Computed values

Compound & Symmetry & System & Functional & Remark & Result \\
\hline
monoclinic HfO2 & P21/c & C on O's site next to Sn on Hf's site, charge +4, at a 3-fold site of O, C1 symmetry, local vibrational mode: the 2nd highest of 3 & DFT (r2SCAN) & its lab check passed, but had no case like this & harmonic vibrational frequency shift on substituting ¹³C for the defect's ¹²C -38.0 cm^-1 \\
diamond cubic Si & Fd$\bar{3}$m, no. 227 & F-N pair (F$_{\mathrm{i}}$–N$_{\mathrm{Si}}$), charge 0, C1 but nearly Cs symmetry, local vibrational mode: the 2nd highest of 3 & DFT (r2SCAN) & - & harmonic ¹⁴N → ¹⁵N isotope shift for the defect N atom -18.2 cm^-1 \\
wurtzite GaN & - & Si-Fe pair (SiGa–FeGa), charge +1, C1 symmetry, local vibrational mode: the 7th highest of 7, in a phonon gap & DFT (r2SCAN) & its lab check passed, but had no case like this & isotopic shift Δν in the harmonic approximation (³⁰Si relative to ²⁸Si at the Si atom of the defect) -5.5 cm^-1 \\
HfZrO4 & Pc & Si on Hf's site next to a vacancy of Zr, polar orthorhombic phase, Hf and Zr in alternate (001) planes, charge -4, C1 symmetry, local vibrational mode: the 2nd highest of 4, mainly a stretch of O-Si & DFT (r2SCAN) & its lab check passed, but had no case like this & isotopic shift Δν in the harmonic approximation (³⁰Si relative to ²⁸Si at the Si atom of the defect) -9.5 cm^-1; harmonic isotopic shift on replacing ¹⁶O with ¹⁸O at a site 1.63 Å from the defect's Si -24.6 cm^-1 \\
4H-CSi & - & vacancy-Si pair (VC–SiC), 4H polytype, charge 0, C1 symmetry, local vibrational mode: the highest of 2, in a phonon gap & DFT (r2SCAN) & its lab check passed, but had no case like this & isotopic shift Δν in the harmonic approximation (³⁰Si relative to ²⁸Si at the Si atom of the defect) -9.2 cm^-1 \\
2H-MoS$_{2}$ & - & H-F pair (H$_{\mathrm{i}}$–F$_{\mathrm{S}}$), 2H polytype, at the measured lattice, charge 0, Cs symmetry, local vibrational mode: the 3rd highest of 3, a bend or wag of H across its bonds to Mo and F & DFT (r2SCAN) & - & harmonic frequency shift on replacing the defect's hydrogen with deuterium -159.6 cm^-1; harmonic H/D frequency ratio with the defect's H replaced by D 1.317 \\
low quartz (O$_{2}$Si) & - & F-B pair (F$_{\mathrm{i}}$–B$_{\mathrm{Si}}$), charge -1, C1 symmetry, local vibrational mode: the 2nd highest of 4 & DFT (r2SCAN) & its lab check passed, but had no case like this & ¹¹B→¹⁰B isotope shift of the harmonic frequency for the defect's B atom 37.7 cm^-1 \\
α-Al2O3 & R-3c & Cl on O's site next to N on O's site, charge 0, C1 symmetry, local vibrational mode: the only one & DFT (r2SCAN) & its lab check passed, but had no case like this & harmonic ¹⁴N → ¹⁵N isotope shift for the defect N atom -21.9 cm^-1 \\
monoclinic Ga$_{2}$O$_{3}$ & - & H-Mg pair (H$_{\mathrm{i}}$–Mg$_{\mathrm{Ga}}$), charge 0, at a 6-fold site of Ga, C1 symmetry, local vibrational mode: the highest of 2, mainly a stretch of O-H & DFT (r2SCAN) & rough, as the stretch pulls hard on its neighbours & harmonic frequency shift on replacing the defect's hydrogen with deuterium -941.9 cm^-1; harmonic H/D frequency ratio with the defect's H replaced by D 1.374; harmonic isotopic shift on replacing ¹⁶O with ¹⁸O at a site 0.98 Å from the defect's H -11.1 cm^-1 \\
GaInO$_{4}$Zn & P2/m, no. 10 & vacancy-N pair (VIn–NO), Ga and Zn ordered in rows, charge +2, C1 symmetry, local vibrational mode: the 3rd highest of 3 & DFT (r2SCAN) & its lab check passed, but had no case like this & harmonic ¹⁴N → ¹⁵N isotope shift for the defect N atom -5.0 cm^-1 \\
β-N$_{4}$Si$_{3}$ & P6$_{3}$/m, no. 176 & vacancy-B pair (VN–BSi), charge 0, Cs symmetry, local vibrational mode: the only one, mainly a stretch of N-B & DFT (r2SCAN) & may lie within the host's longitudinal optical band & ¹¹B→¹⁰B isotope shift of the harmonic frequency for the defect's B atom 29.9 cm^-1; change in harmonic vibrational frequency upon ¹⁵N labeling of one ¹⁴N located 1.47 Å from the B of the defect -9.8 cm^-1 \\
diamond-cubic Ge & Fd$\bar{3}$m, no. 227 & H-P pair (H$_{\mathrm{i}}$–P$_{\mathrm{Ge}}$), at the measured lattice, charge 0, C3v symmetry, local vibrational mode: the highest of 4, mainly a stretch of Ge-H & DFT (r2SCAN) & the structure may be metastable in r2SCAN & harmonic frequency shift on replacing the defect's hydrogen with deuterium -510.4 cm^-1; harmonic H/D frequency ratio with the defect's H replaced by D 1.407 \\
hexagonal La$_{2}$O$_{3}$ & - & N-Ge pair (NO–GeLa), charge +2, at a 4-fold site of O, C1 symmetry, local vibrational mode: the 3rd highest of 3 found about its light atoms & DFT (r2SCAN) & its lab check passed, but had no case like this; further local modes may be missing & harmonic ¹⁴N → ¹⁵N isotope shift for the defect N atom -11.9 cm^-1 \\
zircon-type HfO$_{4}$Si & - & H-vacancy pair (H$_{\mathrm{i}}$–Vac$_{\mathrm{Hf}}$), charge -1, C1 symmetry, local vibrational mode: the highest of 3 found about its light atoms, mainly a stretch of O-H & DFT (r2SCAN) & further local modes may be missing & harmonic frequency shift on replacing the defect's hydrogen with deuterium -954.0 cm^-1; harmonic H/D frequency ratio with the defect's H replaced by D 1.372; harmonic isotopic shift on replacing ¹⁶O with ¹⁸O at a site 0.98 Å from the defect's H -11.8 cm^-1 \\
baddeleyite (O$_{2}$Zr) & - & native O interstitial (O$_{\mathrm{i}}$), charge +2, C1 symmetry, local vibrational mode: the only one & DFT (r2SCAN) & its lab check passed, but had no case like this; may lie within the host's longitudinal optical band & ν$_{harm}$(¹⁸O) − ν$_{harm}$(¹⁶O) for isotopic substitution of the defect O -23.0 cm^-1 \\
C & Fd-3m & Si on C's site next to interstitial H, charge +1, C1 symmetry, local vibrational mode: the highest of 2, an asymmetric C-H-C stretch & DFT (r2SCAN) & rough, as the stretch pulls hard on its neighbours & harmonic frequency shift on replacing the defect's hydrogen with deuterium -889.8 cm^-1; harmonic H/D frequency ratio with the defect's H replaced by D 1.395 \\
c-In$_{2}$O$_{3}$ & - & H-Zn pair (H$_{\mathrm{i}}$–Zn$_{\mathrm{In}}$), charge 0, C1 symmetry, local vibrational mode: the 2nd highest of 3, a bend or wag of H across its bond to O & DFT (r2SCAN) & - & harmonic frequency shift on replacing the defect's hydrogen with deuterium -320.8 cm^-1; harmonic H/D frequency ratio with the defect's H replaced by D 1.397 \\
wurtzite ZnO & P63mc & interstitial N, charge +1, Cs symmetry, local vibrational mode: the highest of 2, mainly a stretch of O-N & DFT (r2SCAN) & its lab check passed, but had no case like this & harmonic ¹⁴N → ¹⁵N isotope shift for the defect N atom -25.1 cm^-1; harmonic isotopic shift on replacing ¹⁶O with ¹⁸O at a site 1.26 Å from the defect's N -37.6 cm^-1 \\